We ran r2SCAN+rVV10 on the band of the antisymmetric deformation of CH3 bonded to O (2 modes per cell) at the reacting site after the step O-H* + SiMe3(OMe) → O-SiMe2(OMe)* + CH4 on α-cristobalite SiO₂(101) with a single-silanol density of 4.9 nm⁻² (cell covering 1.6 square nanometres) (remark: not checked against measurements; the product may have lower forms) and found that its IR intensity per cell with the field normal to the surface is 1.4 km/mol.